{"compound": "Ge3C", "space_group": "P63mc", "method": "PBE", "lattice constant a [Å]": 3.657, "lattice constant c [Å]": 12.32, "density [g/cm³]": 5.353, "mean distance to the nearest neighbour [Å]": 2.145, "shortest distance between two atoms [Å]": 2.012}
{"compound": "PtAs₂", "space_group": "Pa3̄", "method": "PBEsol", "lattice constant a [Å]": 5.987, "measured": "a = 5.92 Å (sperrylite, pyrite type)"}
{"compound": "AuPTeI", "space_group": "Pmc21", "method": "rVV10", "remark": "doubtful: it includes the strain energy of another functional's geometry", "energy of mixing from AuTe2I and AuP2I in the Pmma structure [meV/atom]": 24.88}
{"compound": "ordered Ge₀.₅Si₂.₅N₄", "space_group": "Pm", "system": "O_N (site 1 of 8), 1 of 24 replaced", "method": "LDA", "computed widest gap near the Fermi level [eV]": 3.893, "computed gap between filled and empty levels [eV]": 0.000}
{"compound": "MoSi2-type Cr₂Al", "method": "PET-OMat-S (machine-learned potential)", "volume [Å³ per atom]": 12.9}
{"compound": "CoNi₂Si₆", "space_group": "P3̄m1", "method": "r²SCAN", "density of states within about 0.2 eV of the Fermi level [states/eV per atom]": 0.135}
{"compound": "Zr2Hf2CN3", "space_group": "I4/mmm", "method": "PBEsol", "volume [Å³ per atom]": 11.8}
{"compound": "δ-TiN", "system": "(110) slab, 4.5 Å thin film", "method": "PBEsol", "mean distance to the nearest neighbour [Å]": 2.043, "distance between the film's outermost nuclei [Å]": 2.936, "shortest distance between two atoms [Å]": 1.997}
{"compound": "eta-MgZn₂", "space_group": "P6₃/mmc", "system": "Li_Mg, doped with 25% lithium", "method": "PBE", "density of states within about 0.4 eV of the Fermi level [states/eV per atom]": 0.273}
{"compound": "KCl", "system": "(110)-oriented film, ca. 9 Å thick, outermost potassium exchanged for cesium", "method": "HSE06@PBE", "computed smallest direct gap [eV]": 5.085}
{"compound": "LaScO₃", "space_group": "C2/m", "method": "r²SCAN", "mean electron effective mass [electron masses]": 1.47}
{"compound": "SrTiNi2Sb2", "space_group": "R3m", "system": "(11-20) surface, 4.3 Å film", "method": "PBE", "computed smallest direct gap [eV]": 0.440}
{"compound": "BaHfZn₂", "space_group": "P4/mmm", "system": "(110) slab, 7.5 Å thin film", "method": "PET-MAD-S 1.6 (machine-learned potential)", "surface energy [J/m²]": 0.74}
{"compound": "Y4HfTi2SnO14", "space_group": "C2/m", "method": "PBEsol", "volume [Å³ per atom]": 12.1}
{"compound": "Li₂CoTiO₄", "space_group": "C2/m", "system": "(010) slab, 7.4 Å thin film", "method": "PBE", "mean distance to the nearest neighbour [Å]": 1.925, "distance between the film's outermost nuclei [Å]": 6.358, "shortest distance between two atoms [Å]": 1.832}
{"compound": "Cd2ZnSSe2", "space_group": "I-4m2", "system": "neutral S interstitial, 30-atom cell", "method": "PBE", "computed widest gap near the Fermi level [eV]": 0.593, "computed gap between filled and empty levels [eV]": 0.593}